ordered Al₀.₅In₁.₅SbBi [Fmm2, #42], 2D form, 1L by vdW-DF2 -> density of states within about 0.2 eV of the Fermi level 0.389 states/eV per atom
ordered W₀.₅Mo₀.₅(001) [Pmmm, #47], 6.7 Å thick by DFT (PBE) -> density of states within about 0.2 eV of the Fermi level 0.869 states/eV per atom
CoFe [R-3m], (11-20) surface, 6.3 Å film by DFT (PBE) -> density of states within about 0.2 eV of the Fermi level 1.269 states/eV per atom, spin polarisation near the Fermi level -73.66 %, largest spin moment on one atom 2.924 μB
hexagonal close-packed lead(101̄0), 12.0 Å thick by DFT (LDA) -> density of states within about 0.2 eV of the Fermi level 0.547 states/eV per atom